Li2NaRbO2 [Pmn2_1] by PBEsol+D3(BJ) => directional harmonic mean hole mass ⟨1/m_h*⟩⁻¹ 1.792 m0
FeMnP2Te6 [R3], freestanding sheet, 2 ML by DFT-LDA => density of states at the Fermi energy 0.693 states/eV per atom, degree of spin polarisation around E_F -46.29 %, maximum local spin moment 2.881 μB
magnesium indium selenide (MgIn2Se4) [R-3m] by r²SCAN => directional harmonic mean hole mass ⟨1/m_h*⟩⁻¹ 1.641 m0
ordered NiGe0.25Si0.75 [Pmm2] by LAK => D(E) averaged from about 0.4 eV below to about 0.4 eV above E_F 0.285 states/eV per atom
ordered GaTe0.5Se0.5 [P-6m2], silicon replacing gallium (Si_Ga) (next to 1 Ga and 3 Te), 1 in every 16 substituted by PBE+D3(BJ) => a-axis lattice constant 3.937 Å, lattice constant c 16.28 Å, average nearest-neighbor distance at the 4-coordinate dopant site 2.551 Å, relative variation of the volume per atom -0.853 %
NiCoFe (11-20) [P3m1], film thickness 4.0 Å by GGA-PBE => work function 4.74 eV
NiAgIn [P3m1] by DFT-LDA (remark: doubtful: it includes the strain energy of another functional's geometry) => formation energy 0.03 eV/atom
NiMnO2 [P4/mmm] by GGA-PBE (remark: not the ground state; doubtful) => net spin moment 1.55 μB per atom
GeC, sheet by GGA-PBE => a-axis lattice constant 3.255 Å, thickness between the outermost atoms 0.000 Å
Sc4InN5 [C2/m] by GGA-PBE => calculated minimum direct energy gap 1.346 eV
HfZrVTe6 [Cm] by r²SCAN => net spin moment 0.20 μB per atom
TiHf2N3 [C2/m], oxygen replacing nitrogen (O_N) (site 2 of 2), 1 in every 15 substituted by GGA-PBEsol => substitution energy -1.09 eV
HfTi2C3 [P-3m1], W substituting for Ti, 25% W by PW91 => D(E) averaged from about 0.4 eV below to about 0.4 eV above E_F 0.222 states/eV per atom
InZn2AgSe4 [Fmm2] by PET-MAD-S 1.6 (machine-learned potential) => volume per atom 25.2 Å³/atom
lithium gallate (LiGaO2) [P4_12_12], (0 0 1) face, film thickness 4.8 Å by DFT-LDA => calculated bandgap energy 2.54 eV [lab value: bulk LiGaO2 (orthorhombic, Pna21): band gap 5.6 eV]
CuAgAs2S2 (1 0 0) [Pmn2_1], film thickness 7.6 Å by GGA-PBEsol => surface formation energy 0.43 J/m²